Computed values

LDA predicts that a sheet of ZrTi2SnTe8 (space group P2/m) (3 layers) has a workfunction of 5.26 eV.